Computed values

Ga2AlN2Sb (P6_3mc) was studied in r²SCAN+D3(BJ) (remark: doubtful), where its near-Fermi-level density of states (DOS, window half-width ≈ 0.4 eV) equals 0.180 states/eV per atom.
Within DFT-HSE06, Ti3VAl2N2 (P-3m1) is found to have a near-Fermi-level density of states (DOS, window half-width ≈ 0.4 eV) of 0.329 states/eV per atom.
Ni4Au2CuAgPb8 (C2/m) was studied in DFT-HSE06, where its near-Fermi-level density of states (DOS, window half-width ≈ 0.4 eV) equals 0.440 states/eV per atom.
TiHf2NbO8 (Cm) (-2.4% uniaxial strain along [001]) was studied in DFT-PBEsol (remark: doubtful: the average over energy may be far from the value at the Fermi level itself, and can even change the other way), where its near-Fermi-level density of states (DOS, window half-width ≈ 0.4 eV) equals 0.548 states/eV per atom.
Within DFT-HSE06, Sn9Si2C (P3m1) (-2.4% strain applied along the [1-100] axis) is found to have a near-Fermi-level density of states (DOS, window half-width ≈ 0.4 eV) of 0.135 states/eV per atom.
BaCoC2O6 (R-3m) (magnetic ordering: ferromagnetic) was studied in AM05, where its near-Fermi-level density of states (DOS, window half-width ≈ 0.4 eV) equals 0.359 states/eV per atom, its near-EF spin polarization equals -99.94 % and its largest single-site spin moment (m_max) equals 2.538 Bohr magnetons.
ordered MnGaAl0.5In0.5 (Pmm2) (Pmm2 ordering, 0% unlike pairs) was studied in DFT-HSE06, where its near-Fermi-level density of states (DOS, window half-width ≈ 0.4 eV) equals 0.326 states/eV per atom, its near-EF spin polarization equals -5.46 % and its largest single-site spin moment (m_max) equals 3.389 Bohr magnetons.
Ca3Mn2CoRu3P6 (F222) was studied in DFT-PBEsol, where its near-Fermi-level density of states (DOS, window half-width ≈ 0.4 eV) equals 0.564 states/eV per atom.
Within DFT-PBEsol, CoPt6Fe5 (Cmmm) is found to have a near-Fermi-level density of states (DOS, window half-width ≈ 0.4 eV) of 0.824 states/eV per atom, a near-EF spin polarization of -38.41 % and a largest single-site spin moment (m_max) of 2.940 Bohr magnetons.
Within r²SCAN+rVV10, Ba3Sr2CaPd3Ag3 (C2) (-1% equibiaxial strain in (100)) is found to have a near-Fermi-level density of states (DOS, window half-width ≈ 0.4 eV) of 0.482 states/eV per atom, a strain-induced change in total energy of 1.269 meV/atom and a mean in-plane stress σ∥ (positive = tensile) of -0.701 GPa.
FrCrF6 (R-3m) (non-spin-polarized) was studied in DFT-r2SCAN (remark: doubtful: the average over energy may be far from the value at the Fermi level itself, and can even change the other way), where its near-Fermi-level density of states (DOS, window half-width ≈ 0.4 eV) equals 1.032 states/eV per atom.
Ta3Nb2CrC6 (P3m1) (uniaxially strained by -4.5% along [1-100], zero transverse strain) was studied in MS-PBEl, where its near-Fermi-level density of states (DOS, window half-width ≈ 0.4 eV) equals 0.314 states/eV per atom, its near-EF spin polarization equals 4.79 % and its largest single-site spin moment (m_max) equals 2.094 Bohr magnetons.
RbK2Yb3S6 (C2/m) was studied in DFT-r2SCAN (remark: doubtful: a missing or small moment may come from starting with too little spin, or none), where its near-Fermi-level density of states (DOS, window half-width ≈ 0.4 eV) equals 2.635 states/eV per atom.
μ-Ta7Co6 (uniaxially strained by +3% along [0001], zero transverse strain) was studied in DFT-PBEsol, where its near-Fermi-level density of states (DOS, window half-width ≈ 0.4 eV) equals 1.147 states/eV per atom, its strain-induced change in total energy equals 15.82 meV/atom and its uniaxial normal stress (compression negative) equals 11.83 GPa.
Si3GeSn2 (P3m1) (-1% equibiaxial strain in (0001)) was studied in vdW-DF-cx, where its near-Fermi-level density of states (DOS, window half-width ≈ 0.4 eV) equals 0.168 states/eV per atom.
Sb3Te4 (P63/m) was studied in DFT-PBEsol, where its near-Fermi-level density of states (DOS, window half-width ≈ 0.4 eV) equals 0.509 states/eV per atom.
Within HSE06+D3(BJ), C6Cl2As2S4 (P2_1/c) is found to have a near-Fermi-level density of states (DOS, window half-width ≈ 0.4 eV) of 0.070 states/eV per atom.
Within SCAN, Ir3Fe3Pd (Cmcm) (at 9 GPa) is found to have a near-Fermi-level density of states (DOS, window half-width ≈ 0.4 eV) of 0.852 states/eV per atom and a largest single-site spin moment (m_max) of 3.044 Bohr magnetons.
AlGaNAs (Pmm2) (Pmm2 ordering, 22% unlike pairs) was studied in SCAN, where its near-Fermi-level density of states (DOS, window half-width ≈ 0.4 eV) equals 0.129 states/eV per atom.
InSnCu2 (P-3m1) (P-3m1 order with 25% unlike pairs) was studied in DFT (LDA), where its near-Fermi-level density of states (DOS, window half-width ≈ 0.4 eV) equals 0.344 states/eV per atom and its total energy minus that of the P-3m1 configuration in which 50% of pairs are unlike equals 5.543 meV/atom.
WTa3Te8 (P-6m2) was studied in DFT (LDA), where its near-Fermi-level density of states (DOS, window half-width ≈ 0.4 eV) equals 0.599 states/eV per atom.
Within SCAN+rVV10, Zr4NiGa (P4/mcc) (under 12 GPa) is found to have a near-Fermi-level density of states (DOS, window half-width ≈ 0.4 eV) of 1.070 states/eV per atom.
Within DFT-HSE06, Ti2NbCu12 (I4/m) (under 15 GPa) is found to have a near-Fermi-level density of states (DOS, window half-width ≈ 0.4 eV) of 0.410 states/eV per atom.
TiPd6Ge6 (P6/mmm) was studied in r²SCAN+rVV10, where its near-Fermi-level density of states (DOS, window half-width ≈ 0.4 eV) equals 0.483 states/eV per atom, its near-EF spin polarization equals 17.40 % and its largest single-site spin moment (m_max) equals 1.014 Bohr magnetons.